* β-Si3N4, antisite N on the Si sublattice (NSi), charge +2, spin 1/2, about Cs symmetry, nucleus: N with 2 Si at 1.72 Å, with the most spin: DD-PBE0 on HSE06 geometries ¹⁴N Fermi contact hyperfine constant 23.7 MHz, ¹⁴N dipolar HFCC A_dip (A∥ = A_iso + 2A_dip) 37.6 MHz, quadrupolar coupling constant CQ for nitrogen-14 5.25 MHz, Voronoi spin population of the atom 0.789 electrons